Simulation summary

Q: What does ωB97M-V without VV10//ωB97X-D3(BJ) give for gaseous VO(NH2)3 (name: triamidooxovanadium)?
A: The dipole moment is 2.53 D.

Task: estimate the PBE0-D3(BJ) result for gaseous Zn(EtCp)2.
Answer: dipole moment 1.39 D, HOMO energy -5.68 eV, calculated HOMO-LUMO gap 5.25 eV, zero-point energy 732.4 kJ/mol, standard entropy at 298 K 536 J/(mol K) and harmonic wavenumber of the strongest infrared band 793 cm-1

Task: estimate the PBE0-D3(BJ) result for gaseous AlH3(C2H4).
Answer: dipole moment 2.86 D, HOMO energy -7.92 eV, calculated HOMO-LUMO gap 6.55 eV, zero-point energy 192.1 kJ/mol, standard entropy at 298 K 307 J/(mol K) and harmonic wavenumber of the strongest infrared band 719 cm-1

Q: What does ωB97M-V without VV10//ωB97X-D3(BJ) give for gaseous Ru(acac) (name: (acetylacetonato)ruthenium) (remark: a ground state's spin is unsure)?
A: The dipole moment is 0.86 D.

Q: What does ωB97M-V without VV10//ωB97X-D3(BJ) give for gaseous B(CF3)Cl2 (name: dichloro(trifluoromethyl)borane)?
A: The dipole moment is 1.62 D.

Q: What does PBE0-D3(BJ) give for gaseous Nb(NtBu)(NMe2)3?
A: The dipole moment is 0.88 D, the HOMO energy is -5.56 eV, the calculated HOMO-LUMO gap is 5.28 eV, the zero-point energy is 974.9 kJ/mol, the standard entropy at 298 K is 638 J/(mol K) and the harmonic wavenumber of the strongest infrared band is 2968 cm-1.

Task: estimate the ωB97M-V without VV10//ωB97X-D3(BJ) result for gaseous NiPr (name: isopropylnitrene).
Answer: dipole moment 2.26 D

Task: estimate the scalar-relativistic r²SCAN result for an isolated pair of neutral Co and Pd atoms (lowest electronic state found, positive if the Pd end is positive).
Answer: dipole moment (1.3 Å apart) -0.07 D, dipole moment (1.4 Å apart) -0.29 D, dipole moment (1.5 Å apart) -0.19 D, dipole moment (1.6 Å apart) 0.00 D, dipole moment (1.8 Å apart) 0.10 D and dipole moment (2 Å apart) -0.01 D

Q: What does PBE0-D3(BJ) give for gaseous [TiCl4]2?
A: The dipole moment is 0.03 D, the HOMO energy is -9.57 eV, the calculated HOMO-LUMO gap is 5.83 eV, the zero-point energy is 31.6 kJ/mol, the standard entropy at 298 K is 573 J/(mol K) and the harmonic wavenumber of the strongest infrared band is 514 cm-1.

Q: What does ωB97X-D3(BJ) give for gaseous SiCl2(OSiH3)(CH2CH2CH3)?
A: The dipole moment is 1.61 D.

Q: What does ωB97M-V without VV10//ωB97X-D3(BJ) give for gaseous PBr2 (name: phosphorus dibromide)?
A: The dipole moment is 0.49 D.

Q: What does PBE0-D3(BJ) give for gaseous GeF4(NH3)?
A: The dipole moment is 6.45 D, the HOMO energy is -10.62 eV, the calculated HOMO-LUMO gap is 9.32 eV, the zero-point energy is 129.3 kJ/mol, the standard entropy at 298 K is 362 J/(mol K) and the harmonic wavenumber of the strongest infrared band is 740 cm-1.

Q: What does PBE0-D3(BJ) give for gaseous WO2Cl?
A: The dipole moment is 2.36 D, the HOMO energy is -7.91 eV, the calculated HOMO-LUMO gap is 4.00 eV, the zero-point energy is 18.5 kJ/mol and the standard entropy at 298 K is 328 J/(mol K).

Task: estimate the scalar-relativistic r²SCAN result for the Y + Tc system (two neutral atoms in free space) (lowest electronic state found, positive when Tc carries the partial positive charge).
Answer: dipole moment (1.3 Å apart) -0.12 D, dipole moment (1.4 Å apart) -0.64 D, dipole moment (1.5 Å apart) -1.20 D, dipole moment (1.6 Å apart) -1.75 D, dipole moment (1.8 Å apart) -2.50 D and dipole moment (2 Å apart) -2.56 D

Task: estimate the PBE0-D3(BJ) result for gaseous FeI3.
Answer: dipole moment 0.00 D, HOMO energy -7.52 eV, calculated HOMO-LUMO gap 2.97 eV, zero-point energy 5.6 kJ/mol, standard entropy at 298 K 391 J/(mol K) and harmonic wavenumber of the strongest infrared band 310 cm-1

Task: estimate the scalar-relativistic r²SCAN result for the Ti + Ru system (two neutral atoms in free space) (lowest electronic state found, positive when Ru carries the partial positive charge).
Answer: dipole moment (0.6 Å apart) -1.97 D, dipole moment (0.7 Å apart) -1.76 D, dipole moment (0.8 Å apart) -1.81 D, dipole moment (0.9 Å apart) -2.53 D, dipole moment (1 Å apart) -3.08 D and dipole moment (1.1 Å apart) -3.17 D